Task: estimate the HSEsol result for Li2BaTe2 (space group P-3m1).
Answer: theoretical direct band gap 3.24 eV, theoretical density 4.45 g/cm³ and E_compound − E_competing phases 15 meV atom⁻¹